Simulation summary

Q: What does DFT (r2SCAN) give for FrY2F7 in Cmmm, no. 65?
A: The volume is 18 Å³ per atom.

Task: estimate the r²SCAN+rVV10 result for USbTe in P4/nmm, no. 129.
Answer: elastic constant (C11) 114 GPa, elastic constant (C12) 61.9 GPa, elastic constant (C13) 34.2 GPa, elastic constant (C33) 111 GPa, elastic constant (C44) 39.4 GPa and elastic constant (C66) 67.1 GPa